Calculated properties

Hf2SiN4 in Fd-3m was studied in PBEsol, where its net magnetic moment μ equals 0.00 μ_B/atom. Within r²SCAN+rVV10, Ti9Cd2Tl2Al2C5 in R3m is found to have a formation enthalpy of -0.69 eV/atom. The (0001) surface of BiSe in R-3m was studied in RPBE, where its oxygen adsorption energy calculated with the RPBE functional equals 2.27 eV. Within r2SCAN, ZnLiNaB2O5 in P-1 is found to have a volume of 11.2 A^3/atom. Within the study of a defect (r²SCAN+rVV10, against HSE06's band edges), an interstitial H atom in AlBeHgCuTe4 in P2221 is found to have a defect formation energy at mid-gap under the most favorable growth conditions of 1.23 eV. Within r²SCAN0, CuCa16Ba7Br48 in Cm (remark: the magnetic order is undecided) is found to have a net magnetic moment μ of 0.01 μ_B/atom. Ba4IrO6 in R-3c was studied in r2SCAN, where its shear modulus G equals 38 GPa and its E equals 100 GPa. Ho14Si4As13 in P-3m1 was studied in r2SCAN, where its formation enthalpy equals -1.55 eV/atom. Within r2SCAN, a (22-1) slab of Sc7HfV7O32C in Cm is found to have a surface energy σ of 0.92 J/m^2. Within r²SCAN+rVV10, CrZnO4 in I-4 is found to have a volume of 16.1 A^3/atom. Within r²SCAN+DMFT at 600 K with a fixed double counting, paramagnetic, NiPd3 in P4/mmm (double counting: fixed, kelvin: 600) is found to have a DMFT-calculated electronic gap of the paramagnet of 0.0 eV, a maximum single-axis long-lived local moment of the paramagnetic phase from DMFT of 0.61 μ_B and a largest instantaneous local magnetic moment along one axis from DMFT of 1.07 μ_B. Na7O2(PO4) in P213 was studied in a learned potential, where its ΔE from this crystal to the lowest-energy alternative found by structure search (both optimized with a machine-learned interatomic potential) equals -18 meV per atom.